Calculated properties

Formula, Case, Functional, Remark, Result
O vacancy with 2 added F atoms near the amorphous SiO2/amorphous InGaZnO4 interface, at a depth of 1.3 Å in amorphous InGaZnO4 from interface 1, HISS, one site in one model; not checked against measurements, "Eb relative to 2 free F atoms (positive if bound), at fixed charge q = 0 9.57 eV; binding energy against dissociation into 2 free F atoms (positive = bound), at EF = EC of amorphous InGaZnO4 9.57 eV"
O vacancy with 2 added F atoms near the amorphous Al2O3/amorphous InGaZnO4 interface, at a depth of 0.7 Å in amorphous InGaZnO4 from interface 2, DFT-r2SCAN, one site in one model; a lower structure may be missing; not checked against measurements, "Eb relative to 2 free F atoms (positive if bound), at fixed charge q = +2 7.75 eV; E_bind(2 F) referenced to free atoms, positive for binding, at EF = EV of a-InGaZnO4 7.75 eV; binding energy against dissociation into 2 free F atoms (positive = bound), at EF = EV + Eg/2 of amorphous InGaZnO4 8.44 eV; binding energy against dissociation into 2 free F atoms (positive = bound), at EF = EC of amorphous InGaZnO4 9.95 eV"